Computed values

1. trigonal ZnCdMg₂O₄ (P3m1, No. 156): optPBE-vdW mean electron effective mass 0.26 m_e
2. rhombohedral TiAg₃F₇ (R3m, No. 160): revTPSS mean electron effective mass 0.64 m_e
3. tetragonal SnMg₂SiN₄ (I4̄2m, No. 121), 4.5 GPa: TPSS mean electron effective mass 0.23 m_e
4. zinc metasilicate ilmenite, biaxial ε_∥ = +1%, (101̄0) plane: DFT-PBEsol mean electron effective mass 0.33 m_e